Simulation summary

MoCu3Se4 (molybdenum copper selenide) (P-43m, cubic) was studied in DFT-PBEsol (remark: without LO-TO splitting), where its highest zone-center phonon equals 288 cm⁻¹. Within rev-vdW-DF2, CN6O (Pnma, orthorhombic) (+2.25% equibiaxial strain in (001)) (remark: doubtful: the pseudopotential, basis or grid may have caused an error) is found to have an energy relative to the unstrained cell of 0.282 meV/atom and a mean in-plane stress, positive in tension of 0.456 GPa.